Simulation summary

## schafarzikite-type zinc antimonite, substitutional Cl on the O site, 8h site at (0.14, 0.4, 0), under the most favorable growth conditions for the defect
r²SCAN with HSE06 band edges results
formation energy at the VBM for charge state +1: -1.17 eV
formation energy at the VBM for charge state -1: 5.08 eV

## PKU-5 (Al4B6O15), Mg on Al's site, site 3a at 0 0 0, in the growth that favours it most
r²SCAN with HSE06 band edges results
remark: further charges may be stable
formation energy at the VBM for charge state 0: 1.90 eV
formation energy at the VBM for charge state -1: 3.79 eV